DFT results

## beta-Si3N4 (space group P63/m), Nb on Si's site, in its lowest form at each charge
r2SCAN results
remark: not checked against measurements
(-/0) thermodynamic transition level above the valence band edge: 3.34 eV
rate of change with pressure of E_T − E_V for the (0/-1) level: 9 meV/GPa
pressure coefficient of E_C − ε(0/-1): 6 meV/GPa

## monoclinic HfO₂, strontium incorporated on the hafnium sublattice (Sr_Hf), net spin 2 μB at charge +2 and 1 μB at charge +1, in a metastable form at charge +1
HSE06 results
remark: the host itself traps this carrier about as well
(+/2+) thermodynamic transition level above the valence band edge: 0.47 eV
(+/2+) thermodynamic transition level below the conduction band edge: 5.25 eV

## sinoite (N₂OSi₂), zinc incorporated on the silicon sublattice (Zn_Si), in its lowest form at each charge
HSEsol results
remark: not checked against measurements
(-/0) thermodynamic transition level above the valence band edge: 1.17 eV
rate of change with pressure of E_T − E_V for the (0/-1) level: 18 meV/GPa
pressure coefficient of E_C − ε(0/-1): 41 meV/GPa

## S-substitutional As in freestanding ML GaS
HSE06 results
remark: a charge is only barely stable; such values missed their lab check
(0/+) thermodynamic transition level above the valence band edge: 0.09 eV
(0/+) thermodynamic transition level below the conduction band edge: 3.14 eV
(+1/0) charge transition level relative to the vacuum level: -6.68 eV

## HfSiO4 (space group I41/amd), interstitial Mg
r2SCAN with HSE06 band edges results
remark: a lower state may be missing; the carriers may be the host's own; the host's gap may be too narrow; the carriers probably lie mostly on the host's atoms
(0/2+) thermodynamic transition level above the valence band edge: 5.31 eV
(0/2+) thermodynamic transition level below the conduction band edge: 1.93 eV

## CaF2 (space group Fm-3m), Ti on Ca's site
HSE06 results
remark: less sure for a partly filled d or f shell; the host's gap may be too narrow; this method missed its lab check
(+/2+) thermodynamic transition level above the valence band edge: 3.78 eV
(+/2+) thermodynamic transition level below the conduction band edge: 5.66 eV
(0/+) thermodynamic transition level above the valence band edge: 5.95 eV
(0/+) thermodynamic transition level below the conduction band edge: 3.49 eV

## N on O's site in amorphous In-Ga-Zn oxide (In:Ga:Zn = 1:1:2), at an O site originally bonded to Zn at 1.97 Å, Zn at 2.07 Å, In at 2.13 Å, In at 2.29 Å
HSE06 results
remark: a learned potential made the glass; not checked against measurements, and a related check on crystals missed; one site in one model
(-/+) thermodynamic transition level above the valence band edge: 1.36 eV

## zinc blende AsGa, arsenic–oxygen complex (As_Ga–O_As), in its lowest form at each charge
DD-r2SCAN results
(-/+) thermodynamic transition level above the valence band edge: 1.20 eV
rate of change with pressure of E_T − E_V for the (+1/-1) level: 6 meV/GPa
pressure coefficient of E_C − ε(+1/-1): 107 meV/GPa

## rhombohedral MoS₂, tin incorporated on the sulfur sublattice (Sn_S), on the 3a site with 3 Mo neighbours at a mean 2.40 Å
r2SCAN+rVV10 with HSE06 band edges results
(0/+) thermodynamic transition level above the valence band edge: 0.13 eV
(0/+) thermodynamic transition level below the conduction band edge: 1.29 eV
(-/0) thermodynamic transition level above the valence band edge: 0.61 eV
(-/0) thermodynamic transition level below the conduction band edge: 0.82 eV
(2-/-) thermodynamic transition level above the valence band edge: 0.96 eV
(2-/-) thermodynamic transition level below the conduction band edge: 0.46 eV

## zinc-blende AlAs (space group F-43m), Sb on Al's site
G₀W₀@r2SCAN + r2SCAN relaxation energies results
remark: not converged with the cell's size; not checked against measurements
(+/2+) thermodynamic transition level above the valence band edge: 1.05 eV
(0/+) thermodynamic transition level above the valence band edge: 1.56 eV

## N on O's site in amorphous In-Zn oxide (In:Zn = 2:1), at an O site originally bonded to In at 2.11 Å, In at 2.14 Å, In at 2.16 Å, Zn at 2.39 Å
r2SCAN results
remark: a learned potential made the glass; not checked against measurements, and a related check on crystals missed; one site in one model; in a larger cell the conduction band may take its electrons
(-/+) thermodynamic transition level above the valence band edge: 1.05 eV

## rhombohedral GaInO₄Zn (space group R3m, rhombohedral), rhenium incorporated on the zinc sublattice (Re_Zn)
r2SCAN with HSE06 band edges results
remark: spin-orbit coupling matters here, and is left out; less sure for a partly filled d or f shell; an unsure finite-size correction; the host's gap may be too narrow
(3+/4+) thermodynamic transition level above the valence band edge: 0.91 eV
(3+/4+) thermodynamic transition level below the conduction band edge: 2.11 eV
(2+/3+) thermodynamic transition level above the valence band edge: 2.45 eV
(2+/3+) thermodynamic transition level below the conduction band edge: 0.58 eV

## argutite (GeO₂), arsenic interstitial defect (Asᵢ)
r2SCAN with HSE06 band edges results
remark: a lower state may be missing; the guest may have taken a host atom's site; an unsure finite-size correction; the host's gap may be too narrow
(3+/5+) thermodynamic transition level above the valence band edge: 1.72 eV
(3+/5+) thermodynamic transition level below the conduction band edge: 2.03 eV

## rhombohedral LaAlO3 (space group R-3c), Mg on Al's site, in its lowest form at each charge
DD-r2SCAN results
remark: not checked against measurements
(-/0) thermodynamic transition level above the valence band edge: 0.68 eV

## cubic GaP, arsenic interstitial defect (Asᵢ)
r2SCAN with HSE06 band edges results
remark: a lower state may be missing; a charge may not be stable; an unsure finite-size correction; the guest may have taken a host atom's site
(2+/3+) thermodynamic transition level above the valence band edge: 0.05 eV
(2+/3+) thermodynamic transition level below the conduction band edge: 2.21 eV

## single Zr atom adsorbed on a suspended 2H-WS₂ monolayer
dielectric-dependent range-separated hybrid r2SCAN results
remark: the same atoms are lower as another defect; such values missed their lab check
(0/+) thermodynamic transition level above the valence band edge: 1.81 eV
(0/+) thermodynamic transition level below the conduction band edge: 1.12 eV
(+1/0) charge transition level relative to the vacuum level: -4.62 eV